Calculated properties

At the rVV10 level, Mo3VSe4Te4 [P3m1] (remark: doubtful: the moment doesn't fit the electron count, so bands are partly filled on this k-mesh) shows a density of states N(E) averaged over approximately E$_{F}$ ± 0.4 eV of 0.220 states/eV per atom, a spin polarisation in the vicinity of the Fermi level of -17.03 % and a maximum site-projected spin moment of 0.876 μB. At the LDA level, germanium substituting for indium (11-fold site) in Au$_{7}$In$_{6}$Sn$_{2}$ intermetallic [R3] (sublattice concentration 1/12) shows a density of states N(E) averaged over approximately E$_{F}$ ± 0.4 eV of 0.385 states/eV per atom. At the BEEF-vdW level, strontium lanthanum ruthenium germanide (SrLaRu$_{2}$Ge$_{2}$) [P4mm] shows a density of states N(E) averaged over approximately E$_{F}$ ± 0.4 eV of 0.675 states/eV per atom. According to PBEsol, Pd substituting for Rh in LaRhSn2 [R-3m] (1 in 8) has a density of states N(E) averaged over approximately E$_{F}$ ± 0.4 eV of 0.499 states/eV per atom. At the LDA level, phosphorus substituting for antimony (5-fold site) in uranium antimonide (USb$_{2}$) [P4/nmm] (sublattice concentration 1/16) shows a density of states N(E) averaged over approximately E$_{F}$ ± 0.4 eV of 2.210 states/eV per atom, a spin polarisation in the vicinity of the Fermi level of -0.17 %, a M$_{tot}$ per cell of 0.106 μB and a maximum site-projected spin moment of 1.768 μB. At the SOGGA level, copper substituting for nickel in zirconium nickel silicide (ZrNiSi) [P4/nmm] (sublattice concentration 1/8) shows a density of states N(E) averaged over approximately E$_{F}$ ± 0.4 eV of 0.588 states/eV per atom. At the HISS level, S substituting for N in Sr6AuN [C2/m] (1 in 4) shows a density of states N(E) averaged over approximately E$_{F}$ ± 0.4 eV of 0.630 states/eV per atom. According to vdW-DF3-opt1, Ga3Al3NAs5 [Pm] has a density of states N(E) averaged over approximately E$_{F}$ ± 0.4 eV of 0.032 states/eV per atom.